Calculated properties

Calculations on GaAlN₂ (No. 160) (+6.75% [11-20]/[1-100] shear strain) with GLLB-SC yield a calculated minimum direct energy gap of 3.972 eV.
With r2SCAN meta-GGA, we obtain for cubic GeTe (No. 225) a formation energy per atom of 0.00 eV/atom. In experiments on GeTe (R3m), the formation enthalpy is -7.8 kcal/mol (298 K).
Calculations on Ca2HgSb (Fm-3m) (+3% biaxial strain in the (111) plane) with LAK yield a DOS within ~0.2 eV of EF of 0.745 states/eV per atom and an average vF of 5.645 10⁵ m/s.
Calculations on wurtzite AlN (P63mc) (on the lattice of GaN) with HSE06@PBE yield a calculated minimum direct energy gap of 4.816 eV. When unstrained AlN (hexagonal, P63mc) is measured, the band gap is 6.3 eV.
With DFT (PBEsol), we obtain for GaAlP₂ (No. 160) (at 1.5 gigapascals) a min. optical phonon freq. at Γ (imag. as negative) of 86.12 1/cm.
With DFT (PBE), we obtain for NaLaBiI (No. 123) (remark: doubtful: the gap is so narrow that the bands may be crossed or inverted) a calculated VBM–CBM gap of 0.05 eV.
Calculations on hexagonal diamond Si with HSE06 hybrid DFT yield a calculated minimum direct energy gap of 1.805 eV. In the lab, Si (phase not stated) shows a smallest direct gap of 3.4 eV (4.2 K, at the Γ point).
With PET-MAD-S 1.6 (machine-learned potential), we obtain for In₂BSb₂As (No. 44) (remark: without LO-TO splitting) an ω_max(Γ) of 538 1/cm.
Calculations on SrPbNb₂O₆ (No. 123) with DFT (PBEsol) yield a min. optical phonon freq. at Γ (imag. as negative) of -35.81 1/cm.
Calculations on PtNi₂ (No. 71) with DFT (PBEsol) yield a V/N of 12.1 Å³ per atom.
Calculations on InN with DFT (PBEsol) yield a min. optical phonon freq. at Γ (imag. as negative) of 83.90 1/cm.
With EAM (force field), we obtain for WTaFe₂ (No. 225) a Hill-averaged shear modulus GH of 81.20 GPa, a Hill Young's modulus EH of 217.5 GPa, a c11 of 293.5 GPa, a c12 of 191.9 GPa, a c44 of 111.2 GPa and a Poisson's ratio νH in the Hill approximation of 0.339.